Formula & System & Functional & Remark & Result \\
\hline
a-InZnO (In:Zn = 1:2) & O atom (bonded to 1 In and 3 Zn; 3.14 Å from the defect) at an O vacancy holding two H (charge +2; as one H on metal and a hydroxyl; the missing O was bonded to 1 In and 3 Zn; nearest metals Zn at 1.7 Å, In at 1.9 Å, Zn at 2.2 Å, Zn at 2.7 Å and In at 3.3 Å) & r2SCAN meta-GGA & not checked against measurements; a learned potential made the glass; without the cell's charged background, about 0.2 eV higher per unit of positive charge; with the core hole its sign may differ & O 1s binding energy shift in the initial-state approximation, relative to the O mean in the pristine film 0.22 eV; defect-induced initial-state shift in the O 1s binding energy of the same atom 0.13 eV \\
a-GaZnO (Ga:Zn = 1:1) & interstitial H (charge +1) & r2SCAN meta-GGA & not checked against measurements; a learned potential made the glass; without the cell's charged background, about 0.2 eV higher per unit of positive charge; with the core hole its sign may differ; some sites include a lasting rearrangement of the glass & site-averaged initial-state chemical shift of the O 1s binding energy (mean for O up to 4 Å from the defect, OH groups excluded, relative to their own defect-free values, 32 defect sites) 0.10 eV; initial-state O 1s BE shift (avg. over non-OH O within 4 Å of the defect vs. same atoms without it, min. of 32 sites) -0.18 eV; maximum over 32 defect sites of the mean initial-state O 1s core-level binding-energy shift of non-hydroxyl O atoms within 4 Å of the defect, relative to the same atoms without the defect 0.25 eV \\
amorphous 1:3:2 indium-gallium-zinc oxide & O atom (bonded to 2 Ga and 1 Zn; 2.55 Å from the defect) (the lower in shift of 2 such) at interstitial H (charge -1; as H on metal; nearest metals Ga at 1.8 Å, In at 2.1 Å, Ga at 2.5 Å, Zn at 2.6 Å and Ga at 2.6 Å) & r2SCAN meta-GGA & not checked against measurements; a learned potential made the glass; usually not the lowest form at this charge; without the cell's charged background, about 0.2 eV higher per unit of positive charge; with the core hole its sign may differ & O 1s binding energy shift in the initial-state approximation, relative to the O mean in the pristine film -0.52 eV; defect-induced initial-state shift in the O 1s binding energy of the same atom -0.48 eV \\
amorphous In-Ga-Zn oxide (In:Ga:Zn = 3:2:1) & O atom (bonded to 2 In and 2 Ga; 3.22 Å from the defect) at an O vacancy (charge +2; the missing O was bonded to 1 In and 2 Ga; nearest metals Ga at 1.9 Å, Ga at 2.1 Å, In at 2.1 Å, In at 3.3 Å and Ga at 3.5 Å) & r2SCAN meta-GGA & not checked against measurements; a learned potential made the glass; includes a lasting rearrangement of the glass; without the cell's charged background, about 0.2 eV higher per unit of positive charge; with the core hole its sign may differ & O 1s binding energy shift in the initial-state approximation, relative to the O mean in the pristine film 0.45 eV; defect-induced initial-state shift in the O 1s binding energy of the same atom 0.09 eV \\
amorphous In-Ga oxide (In:Ga = 1:5) & O atom (bonded to 2 In and 1 Ga; 3.79 Å from the defect) at interstitial H (charge -1; as H on metal; nearest metals Ga at 1.5 Å, Ga at 2.2 Å, Ga at 2.6 Å, Ga at 3.2 Å and Ga at 3.3 Å) & r2SCAN meta-GGA & not checked against measurements; a learned potential made the glass; usually not the lowest form at this charge; without the cell's charged background, about 0.2 eV higher per unit of positive charge; with the core hole its sign may differ & O 1s binding energy shift in the initial-state approximation, relative to the O mean in the pristine film -0.07 eV; defect-induced initial-state shift in the O 1s binding energy of the same atom 0.03 eV \\
amorphous In-Zn oxide (In:Zn = 1:5) & O atom (bonded to 4 Zn; 3.05 Å from the defect) at an O vacancy (charge 0; the missing O was bonded to 4 Zn; nearest metals Zn at 1.6 Å, Zn at 1.8 Å, Zn at 1.8 Å, Zn at 2.2 Å and Zn at 2.7 Å) & r2SCAN meta-GGA & not checked against measurements; a learned potential made the glass; it may ionize in a larger cell; with the core hole its sign may differ & O 1s binding energy shift in the initial-state approximation, relative to the O mean in the pristine film 0.07 eV; defect-induced initial-state shift in the O 1s binding energy of the same atom 0.10 eV \\
a-InZnO (In:Zn = 5:1) & O atom (neighbours In at 2.09 Å (which has 5 O), In at 2.21 Å (5 O), In at 2.25 Å (5 O), In at 2.29 Å (6 O); 2.47 Å from the defect) at an O vacancy with one H 3.4 Å away (charge -1; as H on metal; the missing O was bonded to 3 In and 1 Zn; the metals nearest to the vacant site are In at 1.7 Å, In at 2.0 Å, In at 2.4 Å, In at 2.5 Å and Zn at 3.7 Å) & r2SCAN meta-GGA & not checked against measurements; a learned potential made the glass; the structure isn't a minimum in HSE06; it may ionize in a larger cell; metals trap two of the electrons, and in HSE06 such forms are almost never as stable as charge +1; without the cell's charged background, about 0.2 eV higher per unit of positive charge; with the core hole its sign may differ & O 1s binding energy shift in the initial-state approximation, relative to the O mean in the pristine film 0.22 eV; defect-induced initial-state shift in the O 1s binding energy of the same atom 0.58 eV \\
amorphous 1:4:1 indium-gallium-zinc oxide & O atom (bonded to 2 Ga and 1 Zn; 3.54 Å from the defect) at interstitial H (charge -1; as H on metal; nearest metals Ga at 1.7 Å, Zn at 1.9 Å, Ga at 2.5 Å, Ga at 2.6 Å and Ga at 3.2 Å) & r2SCAN meta-GGA & not checked against measurements; a learned potential made the glass; usually not the lowest form at this charge; without the cell's charged background, about 0.2 eV higher per unit of positive charge; with the core hole its sign may differ & O 1s binding energy shift in the initial-state approximation, relative to the O mean in the pristine film -0.14 eV; defect-induced initial-state shift in the O 1s binding energy of the same atom -0.09 eV \\
a-InGaO (In:Ga = 1:2) & O atom (bonded to 1 In and 3 Ga; 2.62 Å from the defect) at an O vacancy holding two H (charge 0; as two H on metals; the missing O was bonded to 3 Ga; nearest metals Ga at 1.9 Å, Ga at 2.3 Å, Ga at 2.4 Å, Ga at 2.9 Å and Ga at 3.0 Å) & r2SCAN meta-GGA & not checked against measurements; a learned potential made the glass; with the core hole its sign may differ & O 1s binding energy shift in the initial-state approximation, relative to the O mean in the pristine film 0.59 eV; defect-induced initial-state shift in the O 1s binding energy of the same atom -0.17 eV \\
amorphous 1:3:6 indium-gallium-zinc oxide & O atom (bonded to 2 Ga and 2 Zn; 3.17 Å from the defect) at an O vacancy holding one H (charge +1; as H on metal; the missing O was bonded to 2 Ga and 1 Zn; nearest metals Ga at 1.8 Å, Ga at 1.8 Å, Zn at 2.6 Å, Zn at 3.2 Å and Ga at 3.4 Å) & r2SCAN meta-GGA & not checked against measurements; a learned potential made the glass; without the cell's charged background, about 0.2 eV higher per unit of positive charge; with the core hole its sign may differ & O 1s binding energy shift in the initial-state approximation, relative to the O mean in the pristine film 1.44 eV; defect-induced initial-state shift in the O 1s binding energy of the same atom 0.29 eV \\
a-GaZnO (Ga:Zn = 1:2) & O atom (bonded to 3 Ga; 2.88 Å from the defect) at an O vacancy (charge 0; the missing O was bonded to 1 Ga and 3 Zn; nearest metals Ga at 1.4 Å, Zn at 2.0 Å, Zn at 2.4 Å, Zn at 2.5 Å and Ga at 3.4 Å) & r2SCAN meta-GGA & not checked against measurements; a learned potential made the glass; includes a lasting rearrangement of the glass; with the core hole its sign may differ & O 1s binding energy shift in the initial-state approximation, relative to the O mean in the pristine film 0.30 eV; defect-induced initial-state shift in the O 1s binding energy of the same atom -0.56 eV \\
amorphous 5:1:3 indium-gallium-zinc oxide & O atom (bonded to 2 In and 2 Zn; 3.36 Å from the defect) at an O vacancy (charge 0; the missing O was bonded to 3 In and 1 Zn; nearest metals Zn at 1.7 Å, In at 2.0 Å, In at 2.2 Å, In at 2.8 Å and Zn at 3.0 Å) & r2SCAN meta-GGA & not checked against measurements; a learned potential made the glass; it may ionize in a larger cell; with the core hole its sign may differ & O 1s binding energy shift in the initial-state approximation, relative to the O mean in the pristine film -0.01 eV; defect-induced initial-state shift in the O 1s binding energy of the same atom -0.09 eV \\
a-InGaO (In:Ga = 2:1) & O atom (bonded to 3 In and 1 Ga; 3.02 Å from the defect) at an O vacancy holding one H (charge +1; as H on metal; the missing O was bonded to 3 In and 1 Ga; nearest metals In at 2.2 Å, In at 2.2 Å, In at 2.2 Å, Ga at 2.3 Å and Ga at 4.0 Å) & r2SCAN meta-GGA & not checked against measurements; a learned potential made the glass; without the cell's charged background, about 0.2 eV higher per unit of positive charge; with the core hole its sign may differ & O 1s binding energy shift in the initial-state approximation, relative to the O mean in the pristine film 0.26 eV; defect-induced initial-state shift in the O 1s binding energy of the same atom 0.14 eV \\
a-GaZnO (Ga:Zn = 2:1) & O atom (bonded to 3 Ga; 3.33 Å from the defect) at interstitial H (charge +1; as a hydroxyl; nearest metals Zn at 2.3 Å, Ga at 2.4 Å, Zn at 2.8 Å, Ga at 3.0 Å and Ga at 3.1 Å) & r2SCAN meta-GGA & not checked against measurements; a learned potential made the glass; without the cell's charged background, about 0.2 eV higher per unit of positive charge; with the core hole its sign may differ & O 1s binding energy shift in the initial-state approximation, relative to the O mean in the pristine film 0.11 eV; defect-induced initial-state shift in the O 1s binding energy of the same atom 0.01 eV \\
amorphous 2:1:2 indium-gallium-zinc oxide & O atom (bonded to 1 In, 1 Ga and 2 Zn; 2.83 Å from the defect) at an O vacancy holding one H (charge -1; as H on metal; the missing O was bonded to 1 In, 1 Ga and 1 Zn; nearest metals Ga at 1.5 Å, Zn at 1.9 Å, In at 2.0 Å, Zn at 3.4 Å and Zn at 3.7 Å) & r2SCAN meta-GGA & not checked against measurements; a learned potential made the glass; it may ionize in a larger cell; metals trap two of the electrons, and in HSE06 such forms are almost never as stable as charge +1; without the cell's charged background, about 0.2 eV higher per unit of positive charge; with the core hole its sign may differ & O 1s binding energy shift in the initial-state approximation, relative to the O mean in the pristine film 0.36 eV; defect-induced initial-state shift in the O 1s binding energy of the same atom 0.15 eV \\
amorphous 4:1:1 indium-gallium-zinc oxide & O atom (bonded to 2 In and 1 Ga; 3.11 Å from the defect) (the higher in shift of 2 such) at an O vacancy (charge +2; the missing O was bonded to 3 In; nearest metals In at 2.3 Å, In at 2.5 Å, In at 2.8 Å, In at 3.0 Å and In at 3.1 Å) & r2SCAN meta-GGA & not checked against measurements; a learned potential made the glass; without the cell's charged background, about 0.2 eV higher per unit of positive charge; with the core hole its sign may differ & O 1s binding energy shift in the initial-state approximation, relative to the O mean in the pristine film 0.43 eV; defect-induced initial-state shift in the O 1s binding energy of the same atom 0.35 eV \\
Ga$_2$O$_3$ in the amorphous phase & O atom (of a hydroxyl; neighbours Ga at 1.89 Å (which has 4 O), Ga at 2.00 Å (4 O); H at 1.035 Å; 1.03 Å from the defect) at an O vacancy holding two H (charge +2; as one H on metal and a hydroxyl; the missing O was bonded to 3 Ga; nearest metals Ga at 1.8 Å, Ga at 1.8 Å, Ga at 2.3 Å, Ga at 2.9 Å and Ga at 3.3 Å) & r2SCAN meta-GGA & not checked against measurements; a learned potential made the glass; without the cell's charged background, about 0.2 eV higher per unit of positive charge; with the core hole its sign may differ & O 1s binding energy shift in the initial-state approximation, relative to the O mean in the pristine film 0.53 eV; defect-induced initial-state shift in the O 1s binding energy of the same atom 1.20 eV \\
amorphous Ga-Zn oxide (Ga:Zn = 5:1) & O atom (bonded to 3 Ga and 1 Zn; 3.34 Å from the defect) at an O vacancy holding two H (charge 0; as two H on metals; the missing O was bonded to 3 Ga; nearest metals Ga at 1.7 Å, Ga at 1.9 Å, Ga at 2.1 Å, Zn at 2.9 Å and Ga at 3.0 Å) & r2SCAN meta-GGA & not checked against measurements; a learned potential made the glass; with the core hole its sign may differ & O 1s binding energy shift in the initial-state approximation, relative to the O mean in the pristine film -0.04 eV; defect-induced initial-state shift in the O 1s binding energy of the same atom 0.12 eV \\
amorphous 1:1:4 indium-gallium-zinc oxide & O atom (neighbours Ga at 1.85 Å (which has 4 O), Zn at 1.94 Å (4 O), In at 2.13 Å (3 O); 2.68 Å from the defect) at an O vacancy holding one H (charge -1; as H on metal; the missing O was bonded to 1 In and 2 Zn; nearest metals Zn at 1.6 Å, Zn at 1.8 Å, In at 1.8 Å, Zn at 2.8 Å and In at 2.9 Å) & r2SCAN meta-GGA & not checked against measurements; a learned potential made the glass; metals trap two of the electrons, and in HSE06 such forms are almost never as stable as charge +1; without the cell's charged background, about 0.2 eV higher per unit of positive charge; with the core hole its sign may differ & O 1s binding energy shift in the initial-state approximation, relative to the O mean in the pristine film -0.36 eV; defect-induced initial-state shift in the O 1s binding energy of the same atom -0.82 eV \\
a-GaZnO (Ga:Zn = 1:5) & O atom (bonded to 4 Zn; 3.00 Å from the defect) at interstitial H (charge -1; as H on metal; nearest metals Zn at 1.6 Å, Ga at 1.7 Å, Ga at 3.1 Å, Zn at 3.2 Å and Zn at 3.4 Å) & r2SCAN meta-GGA & not checked against measurements; a learned potential made the glass; usually not the lowest form at this charge; without the cell's charged background, about 0.2 eV higher per unit of positive charge; with the core hole its sign may differ & O 1s binding energy shift in the initial-state approximation, relative to the O mean in the pristine film 0.16 eV; defect-induced initial-state shift in the O 1s binding energy of the same atom 0.21 eV \\
amorphous 2:3:1 indium-gallium-zinc oxide & O atom (bonded to 2 Ga and 2 Zn; to 1 Ga and 2 Zn without the defect; 2.87 Å from the defect) at an O vacancy with one H 2.9 Å away (charge -1; as H on metal; the missing O was bonded to 2 In and 2 Ga; the metals nearest to the vacant site are Zn at 0.9 Å, In at 2.2 Å, In at 2.4 Å, Ga at 2.6 Å and Zn at 3.4 Å) & r2SCAN meta-GGA & not checked against measurements; a learned potential made the glass; metals trap two of the electrons, and in HSE06 such forms are almost never as stable as charge +1; without the cell's charged background, about 0.2 eV higher per unit of positive charge; with the core hole its sign may differ & O 1s binding energy shift in the initial-state approximation, relative to the O mean in the pristine film -0.27 eV; defect-induced initial-state shift in the O 1s binding energy of the same atom 0.17 eV \\
amorphous 2:1:3 indium-gallium-zinc oxide & O atom (neighbours In at 2.05 Å (which has 5 O), In at 2.09 Å (6 O), In at 2.11 Å (6 O); 2.95 Å from the defect) at interstitial H (charge -1; as H on metal; nearest metals Zn at 1.7 Å, In at 1.9 Å, Zn at 2.9 Å, Zn at 3.4 Å and Ga at 3.5 Å) & r2SCAN meta-GGA & not checked against measurements; a learned potential made the glass; usually not the lowest form at this charge; includes a lasting rearrangement of the glass; without the cell's charged background, about 0.2 eV higher per unit of positive charge; with the core hole its sign may differ & O 1s binding energy shift in the initial-state approximation, relative to the O mean in the pristine film -0.76 eV; defect-induced initial-state shift in the O 1s binding energy of the same atom -0.66 eV \\
low-density amorphous InGaZnO$_4$ (4.75 g/cm³) & O atom (bonded to 1 In, 1 Ga and 1 Zn; 3.79 Å from the defect) at an O vacancy holding one H (charge -1; as H on metal; the missing O was bonded to 2 In, 1 Ga and 1 Zn; nearest metals In at 1.7 Å, Ga at 2.0 Å, In at 2.4 Å, Zn at 2.7 Å and Zn at 3.4 Å) & r2SCAN meta-GGA & not checked against measurements; a learned potential made the glass; it may ionize in a larger cell; metals trap two of the electrons, and in HSE06 such forms are almost never as stable as charge +1; without the cell's charged background, about 0.2 eV higher per unit of positive charge; with the core hole its sign may differ & O 1s binding energy shift in the initial-state approximation, relative to the O mean in the pristine film -0.17 eV; defect-induced initial-state shift in the O 1s binding energy of the same atom -0.26 eV \\
a-InZnO (In:Zn = 2:1) & O atom (bonded to 2 In and 1 Zn; 2.95 Å from the defect) at interstitial H (charge -1; as H on metal; nearest metals In at 1.8 Å, In at 1.9 Å, Zn at 2.6 Å, In at 3.2 Å and Zn at 3.5 Å) & r2SCAN meta-GGA & not checked against measurements; a learned potential made the glass; usually not the lowest form at this charge; without the cell's charged background, about 0.2 eV higher per unit of positive charge; with the core hole its sign may differ & O 1s binding energy shift in the initial-state approximation, relative to the O mean in the pristine film -0.20 eV; defect-induced initial-state shift in the O 1s binding energy of the same atom -0.08 eV \\